First-principles data

* rearranged OH-bearing amorphous Al<sub>2</sub>O<sub>3</sub> surface at an adsorbed HCl coverage of 3.6 nm⁻², cell area 1.11 nm²: r²SCAN+rVV10 (remark: a rebuilt layer, which a real surface needn't reach; one patch of a glass that a learned potential made) number of back bonds broken in the simulation cell 3
* Cl/Al(110) with 8.9 Cl atoms nm⁻² adsorbed on the originally clean surface, cell area 0.90 nm²: r²SCAN+rVV10 (remark: a rebuilt layer, which a real surface needn't reach) number of back bonds broken in the simulation cell 13
* siloxane-bridged α-quartz SiO<sub>2</sub>(0001) with 3.5 HF/nm² adsorbed on the bare surface, cell area 1.44 nm²: r²SCAN+rVV10 (remark: a rebuilt layer, which a real surface needn't reach) number of back bonds broken in the simulation cell 22
* initially bare β-Si3N4(10-10), after replacing 2 N by 3 O at 4.5 places per nm², 1.32 nm² cell: r²SCAN+rVV10 (remark: a rebuilt layer, which a real surface needn't reach; the slab may be too thin) number of back bonds broken in the simulation cell 6